{"compound": "Zr2Co3Sn2", "space_group": "R3m", "system": "(10-11) surface, ending in half a plane of Sn over Zr and, on the other side, ending in half a plane of Sn over Co, Zr, Co, Sn and Co", "method": "r²SCAN", "γ_avg [J/m2]": 1.89, "half the trace of the mean surface stress tensor (tensile positive) [N/m]": 1.7}